Computed values

Crystal & Case & Method & Remark & log₁₀ of the first-order rate constant for reaction from the adsorbed state, in s⁻¹, at 800 °C & log₁₀ of the first-order rate constant for reaction from the adsorbed state, in s⁻¹, at 1000 °C \\
\hline
Si(001)-(2×1) with all other surface sites capped by H & reaction PH3(g) → PH2* + H* (dissociative adsorption) at the two atoms of one dimer (bare Si and bare Si), 2.36 nm² surface cell & transition-state theory on HSE06-D3(BJ)//r²SCAN+rVV10 with a CCSD(T) cluster correction & r2SCAN+rVV10 missed its lab check on barriers & 9.2 & 9.8 \\